First-principles data

Nb24Te7Br (space group Cmmm), far pair
functional: r²SCAN
D(E) averaged from about 0.4 eV below to about 0.4 eV above E_F: 0.539 states/eV per atom